Computed values

When the neutral Si vacancy (site 1 of 8) in GeSi4 (R3m) (40-atom cell, Si-rich) is calculated with PET-OMat-S (machine-learned potential), the formation energy is 3.19 eV.
When a neutral Li interstitial in In4Se3S (P3m1) (32-atom cell, from the pure elements) is calculated with PBEsol+D3 (remark: doubtful: it includes the strain energy of another functional's geometry), the formation energy is -0.77 eV.
We ran PET-OMat-S (machine-learned potential) on a neutral H interstitial in W2SSeTe2 (P3m1) (24-atom cell, from the pure elements) (remark: doubtful: it includes the strain energy of another functional's geometry) and found that its formation energy is 0.41 eV.
When a neutral W vacancy in TiWN2 (Pmm2) (32-atom cell, from the pure elements) is calculated with MACE-MPA-0 (machine-learned potential), the formation energy is 0.22 eV.
We ran r2SCAN+D3(BJ) on a neutral N self-interstitial in β-Si3N4 (28-atom cell, N-rich) (remark: doubtful: it includes the strain energy of another functional's geometry) and found that its formation energy is 4.86 eV.
When a neutral Ge vacancy in Ni6GeSi (P4/mmm) (32-atom cell, from the pure elements) is calculated with DFT-PBEsol, the formation energy is 3.46 eV.
We ran TPSS on a neutral C-on-N antisite in Hf2CN (R-3m) (28-atom cell, from the pure elements) (remark: doubtful: it includes the strain energy of another functional's geometry) and found that its formation energy is 1.47 eV.
When neutral antisite Sn on the Bi sublattice in SnBiSbSe4 (R3m) (28-atom cell, from the pure elements) is calculated with rev-vdW-DF2, the formation energy is 0.08 eV.
When neutral antisite In on the As sublattice (site 2 of 2) in In4GaAs2Sb3 (Cm) (30-atom cell, from the pure elements) is calculated with DFT-PBEsol, the formation energy is 1.58 eV.
We ran SevenNet-l3i5 (machine-learned potential) on a neutral Br vacancy in ZrTiBr3Cl3 (P31m) (24-atom cell, from the pure elements) (remark: doubtful: it includes the strain energy of another functional's geometry) and found that its formation energy is 2.62 eV.
We ran r2SCAN+rVV10 on the neutral La vacancy in rhombohedral LaOF (24-atom cell, from the pure elements) and found that its formation energy is 14.95 eV.
We ran MACE-MPA-0 (machine-learned potential) on the neutral O vacancy (2-fold site) in ZnSiO3 (C2/m) (30-atom cell, from the pure elements) and found that its formation energy is 6.43 eV.